DFT results

| crystal | case | method | remark | result |
|---|---|---|---|---|
| the reaction cyclo[C(CHCH2)CHCHCHCH]* → cyclo[C(CHCH)CHCHCHCH]* + H* on Co(0001) | - | optB88-vdW//rev-vdW-DF2 | the same calculation in rev-vdW-DF2 missed its lab check | activation barrier from the adsorbed reactant 0.60 eV |
| monoclinic hafnium oxide | H interstitial next to a N interstitial (H(i)–N(i)), total magnetic moment 0 μB for q = 0 and 1 μB for q = -1 | DD-r2SCAN | a lower electronic state was found; one charge is never the lowest (negative U); from an extrapolated curve; such barriers missed their lab check, and real ones can be far lower | classical capture barrier from the configuration-coordinate curves (electron capture at charge 0) 0.16 eV; Marcus capture barrier (electron capture at charge 0) 0.07 eV |
| amorphous form of Ga2O3 | O atom (neighbours Ga at 1.84 Å (which has 4 O), Ga at 1.87 Å (4 O), Ga at 2.01 Å (5 O)), non-defective cell, melt-quench realization 4, spectrum broadened by 1 eV, photon energies calibrated using the experimental ZnO peak | r2SCAN with a full core hole | such values missed their lab check; a learned potential made the glass | onset of the O K-edge absorption (where the cross-section reaches 0.25 Mb) 532.71 eV; centroid of the O K-edge absorption (over 528 to 548 eV) 539.20 eV; peak energy of the O K-edge absorption (1st of 3 peaks) 534.2 eV; peak energy of the O K-edge absorption (2nd of 3 peaks) 539.1 eV; peak energy of the O K-edge absorption (3rd of 3 peaks) 546.0 eV |
| bare Cu(111) | reaction Ru(EtCp)2 → C14H17Ru* + H* (by C-H scission; Ru(EtCp)2 = bis(ethylcyclopentadienyl)ruthenium) at a full inhibitor layer of pyrrole (bound by pyrrole → C4H4N* + ½ H2; 4.0 per nm²), less one molecule per cell,, 1.48 nm² cell, gas at 10 Pa | transition-state theory on r2SCAN+rVV10 | not checked against measurements; with estimated vibrations | Arrhenius activation energy of the reaction from the adsorbed state (250 °C) 1.46 eV; log10 of the prefactor of the reaction from the adsorbed state in s⁻¹ (250 °C) 13.9; log10 of the rate constant of the reaction from the adsorbed state in s⁻¹ (250 °C) -0.2; log10 of the reverse rate constant in s⁻¹ (250 °C) 9.9; log10 of the reaction probability per collision (250 °C) -8.8 |
| amorphous In-Ga-Zn oxide (In:Ga:Zn = 2:2:1) | O atom (bonded to 1 In and 2 Ga; 3.56 Å from the defect) at interstitial H (charge -1; as H on metal; nearest metals Ga at 1.6 Å, Ga at 2.4 Å, Zn at 2.5 Å, Zn at 3.0 Å and In at 3.5 Å) | LAK on r2SCAN geometries | such values missed their lab check; a learned potential made the glass; usually not the lowest form at this charge; includes a lasting rearrangement of the glass | quadrupole coupling C_Q of ¹⁷O 5.73 MHz |
| freestanding (110)-oriented rutile TiO2 (P42/mnm) film 4 cation layers thick | double-sided adsorption, 2 HCl per side per (2×1) cell of 38 Å² | one-shot HSE06 on r2SCAN+rVV10 orbitals and geometries | not checked against measurements; these methods wrongly put other TiO2 phases below rutile | energy relative to the bulk rutile (P42/mnm) phase and free HCl at 0 K -37.4 meV per cation |
| O vacancy with added 2 F near the interface of Al2O3 on GaN(0001) | interface 1 between GaN (Ga face, (0001)) and amorphous Al2O3, 0.8 Å into the Al2O3 | HSE06 | one site in one model; a lower structure may be missing; not checked against measurements | passivation reaction energy (negative if exothermic) exchanging atoms with F2 molecules (Fermi level at mid-gap of GaN) -7.89 eV; passivation reaction energy (negative if exothermic) from 2 HF, releasing H2 (Fermi level at mid-gap of GaN) -2.09 eV |
| *SiClCH3 → *CH3 + *SiCl on the Si-terminated (111) facet of CoSi2 | - | RPBE//rev-vdW-DF2 | not checked against measurements | reaction energy (each species adsorbed separately) 0.02 eV |
| the gas-phase dissociative electron attachment e⁻ + RhF(CO)3 → Rh(CO)3⁻ + F | - | ωB97M-V//ωB97X-D3(BJ) | not checked against measurements | thermochemical threshold energy at 0 K 2.17 eV |
| CHCHCCHCH on Ni-terminated δ-Ni2Si(100), axes b < a < c | - | rev-vdW-DF2 | - | shortest bond from adsorbate C to surface Ni 1.90 Å; shortest bond from adsorbate C to surface Si 1.87 Å; C-H bond length within the adsorbate 1.10 Å; longest C-C bond length within the adsorbate 1.44 Å |
| interstitial In in amorphous Al2O3 | q = +1, midgap Fermi level, mean over the most stable site in each supercell | DD-PBE0 on r2SCAN geometries | not checked against measurements; a learned potential made the glass | solution energy (against a free In atom) -1.24 eV |
| loss of O⁻ from CrOBr3 on gas-phase electron attachment to leave neutral CrBr3 | - | B2GP-PLYP-D3(BJ)//ωB97X-D3(BJ) | not checked against measurements; spin-contaminated | thermochemical threshold energy at 0 K 2.68 eV |